Calculated properties

crystal & space group & method & GH [GPa] & Young's modulus E in the Hill approximation [GPa] & νH & longitudinal sound velocity vl (polycrystalline) [km/s] & shear sound speed (polycrystalline) [km/s] & Debye temperature derived from elastic moduli [K] \\
\hline
Ta3Nb4VN8 & #8 & SevenNet-l3i5 (machine-learned potential) & 163.4 & 415.9 & 0.273 & 7.117 & 3.980 & 596.0 \\